## surface reaction MoCl4_ads → MoCl3_ads + Cl_ads on Mo(110) with 3.6 × 10¹⁴ cm⁻² of preadsorbed C2H5, 1.12 nm² of surface per periodic cell
harmonic transition-state theory on RPBE//rev-vdW-DF2 results
remark: it may split as it lands; may be too fast, as any rise to the separated fragments isn't counted; further bonds break past the saddle
log10 of the forward rate constant in s⁻¹ at 200 °C: 10.2
log10 of the forward rate constant in s⁻¹ at 300 °C: 10.6
log10 of the forward rate constant in s⁻¹ at 400 °C: 10.9

## V_O+2H complex in a-InGaZnO (In:Ga:Zn = 10:1:1), mean value over the sites
HISS + transition-state theory with r²SCAN prefactors results
remark: a learned potential made the glass; not checked against measurements; in r2SCAN it would probably ionise first at some sites; a larger cell would probably lower r2SCAN's barrier at most sites
log10 of the lowest-barrier hop rate per second, two H on metals → one H on metal + hydroxyl, charge 0, 100 °C: -8.2
log10 of the lowest-barrier hop rate per second, two H on metals → one H on metal + hydroxyl, charge 0, 250 °C: -2.0
log10 of the lowest-barrier hop rate per second, two H on metals → one H on metal + hydroxyl, charge 0, 400 °C: 1.4

## NiO(acac)(ads) on Ni(111), acac: acetylacetonate
optB88-vdW//rev-vdW-DF2 results
remark: the same calculation in rev-vdW-DF2 missed its lab check
ΔE_f [Ni(s), CH4(g), H2O(g), H2(g) reference]: 4.57 eV

## monoclinic hafnia [P21/c, no. 14], H_i–H_i pair, charge +1, spin 1/2, about C1 symmetry, nucleus: O with 4 Hf at 2.12 to 2.28 Å, 2.13 Å from the atom with the most spin
PBEsol on HSE06 geometries results
remark: this charge is never the stable one
¹⁷O Fermi contact term: 0.30 MHz
¹⁷O dipolar hyperfine coupling T (A∥ = a_iso + 2T): -5.78 MHz
C_Q(¹⁷O): -0.32 MHz
N↑ − N↓ in the atom's Voronoi cell: 0.073 electrons

## (101) surface of α-cristobalite SiO2 with 4.9 Q³ silanols/nm², band of the Si-O stretch of OH bonded to Si (mixed with the bend of OH bonded to Si; motion of the slab's own bonds; 3 modes per cell) at the reacting site before the step O-H* + SiPh(OMe)3 → O-SiPh(OMe)2* + MeOH, cell covering 1.6 square nanometres
PBEsol results
remark: such values missed their lab check in r2SCAN+rVV10
intensity-weighted ⟨ν̃_harm⟩: 893 cm⁻¹

## normally bonded Si-Si pair near the interface between SiO2 and the (001) face of Si0.5Ge0.5 constrained to the Si in-plane lattice parameter, 1.6 Å into the Si0.5Ge0.5 from interface 1, total charge 0, reaction: Si-Si + HF → Si-F + H-Si
r²SCAN + harmonic transition-state theory results
remark: one path at one site in one model; the products have a lower arrangement; only H's modes are counted; no tunnelling; not checked against measurements
reverse-rate isotope ratio, H over D, at T = 125 °C: 2.4
reverse-rate isotope ratio, H over D, at T = 400 °C: 1.8

## a-Si3N4 surface bearing 4.3 NH2 groups and 4.3 NH groups per nm², pyridine adsorbed, cell footprint 1.16 nm²
ωB97M-V//r²SCAN+rVV10 results
remark: not checked against measurements; one patch of a glass that a learned potential made; the slab has a lower form
molecular ΔE_ads (negative for binding): -0.72 eV

## SiH3 on Br-covered, Si-terminated TiSi2(111) (C54 phase, Br coverage 8.8 nm⁻²), 1.36 nm² of surface per periodic cell
RPBE//rev-vdW-DF2 results
remark: the same calculation in rev-vdW-DF2 missed its lab check on clean surfaces; the surface itself rearranges; an adsorbed state may be short-lived; the layer has a lower arrangement that the search missed; the search may have missed a lower arrangement of the layer; may include a further rebuilding of the surface; the layer is metastable
reaction energy of formation from gaseous SiH4 and gaseous H2: 1.26 eV
adsorption energy relative to that on the clean surface (positive = destabilized): 1.23 eV

## Si(100)-(2×1), with one H on each dimer atom, etch step H(g) → H (on its neighbour Si), with the surface's Si-Si parted (the first reaction of H• near the Ge-Si back bond of (*Si)2(*SiH)GeH; Ge in place of the reacting Si atom), 1.18 nm² cell
r²SCAN+rVV10 results
remark: this method missed its lab check on barriers; another bond may react more easily; no saddle was found; semilocal DFT tends to lower or remove radicals' barriers
reaction barrier with respect to the path's starting point: 0.00 eV

## the gas-phase dissociation MnO(OH) → MnO + OH
PBE0-D3(BJ)//ωB97X-D3(BJ) results
remark: not checked against measurements
ΔE_diss(0 K): 3.55 eV

## bare copper(111), reaction Hf(NMe2)4 → Hf(NMe2)3* + NMe2* (Hf(NMe2)4 = tetrakis(dimethylamido)hafnium) at a full inhibitor layer of butylphosphonic acid (bound by BuPO3H2 → PC4H10O3* + ½ H2; 5.4 per nm²), less one molecule per cell,, A = 1.48 nm², P = 10 Pa
transition-state theory on rev-vdW-DF2//r²SCAN+rVV10 results
remark: not checked against measurements; a surface atom is drawn up, over an unknown barrier; from a constrained structure, not a true saddle; the final products' energy is unknown; the inhibitors move aside, over an unknown barrier; the reference layer relaxed to a lower form; with estimated vibrations
log10 of the net rate per site in s⁻¹ at 150 °C, ignoring competing reactions: -42.9
log10 of the net rate per site in s⁻¹ at 250 °C, ignoring competing reactions: -35.8
log10 of the net rate per site in s⁻¹ at 350 °C, ignoring competing reactions: -30.9

## wurtzite-type Al0.67Sc0.33N containing Ge at 6.25% of cation sites and charge-balancing cation vacancies at 2.08% of cation sites, zero stress, single Al28Sc16Ge3N48 SQS, monodomain state
PBEsol results
remark: not checked against measurements
piezoelectric stress coefficient e33: 2.69 C/m2
piezoelectric stress coefficient e31: -0.58 C/m2
piezoelectric stress coefficient e15: -0.25 C/m2
e31,f piezoelectric coefficient of a substrate-clamped film: -2.38 C/m2

## deposition of NbSi2(s) from NbF5(g) and 13/4 Si3H8(g), releasing 5/4 SiF4(g) and 13/2 SiH4(g)
rev-vdW-DF2 results
remark: this method missed its lab check, putting depositions too far uphill
E_elec(products) − E_elec(reactants): -4.28 eV
ΔG at 200 °C with each gas at 1 bar: -5.60 eV
ΔG at 300 °C with each gas at 1 bar: -5.84 eV
ΔG at 400 °C with each gas at 1 bar: -6.07 eV

## gas-phase reaction HfI4 + cyclo[NHSiH2NHSiH2] → Hf(NHSiH2NHSiH2I)I3, second reactant: a molecular model of a silazane ring of two Si; surface modeled: silicon nitride
ωB97X-D3(BJ) results
reacting Hf-I bond length in reactant 1: 2.64 Å
Mayer bond order (MBO) of the reactive Hf–I bond in the first reactant: 1.26
q_Hirshfeld(Hf) in the first reactant: 0.39 e

## cubic boron nitride, Sb_B center
DD-RSH-CAM results
E(2+/1+) - E_VBM: 4.45 eV
E_CBM - E(2+/1+): 2.09 eV
E(1+/0) - E_VBM: 5.19 eV
donor ionization energy (1+/0): 1.35 eV

## adlayer of EtCp on Si-terminated NiSi2(111), 1.15 nm² of surface per periodic cell
r²SCAN+rVV10//rev-vdW-DF2 results
remark: not checked against measurements
average formation energy per adsorbate at a coverage of 0.9 nm⁻², relative to gas-phase CH4 and H2: 6.98 eV
average formation energy per adsorbate at a coverage of 1.7 nm⁻², relative to gas-phase CH4 and H2: 7.04 eV
average formation energy per adsorbate at a coverage of 2.6 nm⁻², relative to gas-phase CH4 and H2: 7.02 eV
average formation energy per adsorbate at a coverage of 3.5 nm⁻², relative to gas-phase CH4 and H2: 7.17 eV
average formation energy per adsorbate at a coverage of 4.3 nm⁻², relative to gas-phase CH4 and H2: 7.43 eV
average formation energy per adsorbate at a coverage of 5.2 nm⁻², relative to gas-phase CH4 and H2: 7.81 eV

## Ni_4/1T-HfS2 (monolayer), not reacted with the substrate
rev-vdW-DF2 results
remark: the same calculation in r2SCAN+rVV10 missed its lab check
energy of the heaped or upright form less the flat-lying form: 2.23 eV

## gas-phase reaction SnEt4 + H2S → SnEt3(SH) + C2H6
transition-state theory on PBE0-D3(BJ) results
remark: not checked against measurements; the barrier from the reactants' complex may be much higher
log10(k′/s⁻¹), with k′ the pseudo-first-order rate constant at 100 Pa co-reactant and 200 °C: -10.9
log10(k′/s⁻¹), with k′ the pseudo-first-order rate constant at 100 Pa co-reactant and 300 °C: -8.5
log10(k′/s⁻¹), with k′ the pseudo-first-order rate constant at 100 Pa co-reactant and 400 °C: -6.8

## reaction Al(CH3)2(Cp)* → Al(CH3)(Cp)* + CH3* on Al-terminated γ-TiAl(110)
optB88-vdW//rev-vdW-DF2 results
remark: this method puts whole depositions too far uphill
Δ_rE for separately adsorbed species: -0.08 eV

## thermal ALD of NiAl on Al/Ni-terminated NiAl(110) from Ni(CO)4, then Al(N(CH3)2)3, then H2, doses: 10 Pa for 2 s then 100 Pa for 10 s then 100 Pa for 10 s, with 5 s purges
a mean-field microkinetic model on optB88-vdW//rev-vdW-DF2 (worse than guessing on published processes) results
remark: this model missed its lab check; growth from the precursor alone may be false; the model has no sink for the precursor's carbon, so any that stays limits growth; unlimited, CVD-like growth from an endless supply of gas, off the film's composition; the precursor alone deposits more if its residues can form a compound
net growth per cycle of aluminum at a deposition temperature of 300 °C: 760 atoms/nm²
net growth per cycle of nickel at a deposition temperature of 300 °C: 2500 atoms/nm²

## two-atom system of uncharged Sr and Pd in free space, most stable electronic state found
scalar-relativistic r²SCAN results
highest occupied molecular orbital (HOMO) energy at r = 0.7 Å: -2.30 eV
highest occupied molecular orbital (HOMO) energy at r = 0.8 Å: -2.96 eV
highest occupied molecular orbital (HOMO) energy at r = 0.9 Å: -3.25 eV
highest occupied molecular orbital (HOMO) energy at r = 1 Å: -3.34 eV
highest occupied molecular orbital (HOMO) energy at r = 1.1 Å: -3.32 eV
highest occupied molecular orbital (HOMO) energy at r = 1.2 Å: -3.28 eV

## gas-phase reaction Ge(OMe)4 → Ge(OMe)3 + OMe
CCSD(T)//PBE0-D3(BJ) results
remark: not checked against measurements
DH_298 (bond dissociation enthalpy): 394.4 kJ/mol

## Hf0.5Zr0.5O2 (polar orthorhombic Pca2₁) doped with Ga on 6.25% of the cation sublattice and charge-balanced by vacancies on 1.56% of O sites, (001) thin film, in-plane biaxial strain -3%, one Hf15Zr15Ga2O63 quasirandom supercell, homogeneous ferroelectric switching with the path passing through the tetragonal polymorph
PBEsol results
remark: not checked against measurements
transition-state energy for polarization switching, relative to the initial polar state: 62.9 meV per formula unit
energy of the polarization-reversed state with respect to the starting state, for a fixed dopant arrangement: 36.2 meV per formula unit
spontaneous polarization P_s (half the switched charge along c): 55.8 μC/cm²

## amorphous In-Ga oxide (In:Ga = 1:5), O atom (neighbours Ga at 1.78 Å (which has 3 O), In at 2.09 Å (6 O), In at 2.19 Å (6 O); 3.19 Å from the defect) at an O vacancy holding one H (charge 0; as H on metal; the missing O was bonded to 1 In and 2 Ga; nearest metals In at 1.9 Å, Ga at 2.0 Å, Ga at 2.3 Å, Ga at 3.2 Å and Ga at 3.6 Å)
r²SCAN results
remark: not checked against measurements; a learned potential made the glass; this form is never the stable one in HSE06
¹⁷O isotropic hyperfine coupling constant: -13.8 MHz
principal ¹⁷O hyperfine coupling constant of smallest magnitude: -4.5 MHz
¹⁷O HFC tensor principal value of intermediate magnitude: -4.9 MHz
principal value of A(¹⁷O) with the largest magnitude: -32.0 MHz